RPBE gives one adsorbed In atom on an Ag(111) substrate (prior to any reaction with the substrate) (remark: the same calculation in r2SCAN+rVV10 missed its lab check) an energy released on adsorbing a free atom from vacuum (positive if exothermic) of 1.71 eV. rev-vdW-DF2 gives a single Al adatom on hydroxylated monoclinic HfO2(-111), with 2.3 terminal OH and 2.3 bridging OH per nm² (prior to any reaction with the substrate) (remark: the same calculation in r2SCAN+rVV10 missed its lab check) an energy released on adsorbing a free atom from vacuum (positive if exothermic) of 2.14 eV. r2SCAN+rVV10 gives a single Au adatom on bare CoSi2(111), ending in a Si-Co-Si trilayer (prior to any reaction with the substrate) (remark: this method missed its lab check) an energy released on adsorbing a free atom from vacuum (positive if exothermic) of 4.16 eV. DFT-PBEsol gives a single Zn adatom on bare C54-TiSi2(001) (reactive adsorption included) (remark: the same calculation in r2SCAN+rVV10 missed its lab check; may include a change of the surface itself; it reacts with the surface, and a lower structure may well be missing; the thin slab distorts; the surface is metastable, as it has a lower form) an energy released on adsorbing a free atom from vacuum (positive if exothermic) of 1.53 eV. DFT-PBEsol gives a Pt monomer on bare RuO2(110) (prior to any reaction with the substrate) (remark: the same calculation in r2SCAN+rVV10 missed its lab check; the program warned about an electronic state; the slab's magnetism may be an artefact) an energy released on adsorbing a free atom from vacuum (positive if exothermic) of 3.68 eV. DFT-PBEsol gives one adsorbed Mg atom on an Ti(0001) substrate (prior to any reaction with the substrate) (remark: the same calculation in r2SCAN+rVV10 missed its lab check; the program warned about an electronic state; the slab's magnetism may be an artefact) an energy released on adsorbing a free atom from vacuum (positive if exothermic) of 2.14 eV. DFT-PBEsol gives an isolated Ru adatom on H-terminated 4H-SiC(0001) (one H per topmost Si) (reactive adsorption included) (remark: the same calculation in r2SCAN+rVV10 missed its lab check; it reacts with the surface, and a lower structure may well be missing) an energy released on adsorbing a free atom from vacuum (positive if exothermic) of 5.08 eV. DFT-PBEsol predicts that a single Mg adatom on a MoSe2 monolayer (prior to any reaction with the substrate) (remark: the same calculation in r2SCAN+rVV10 missed its lab check) has an energy released on adsorbing a free atom from vacuum (positive if exothermic) of 0.43 eV.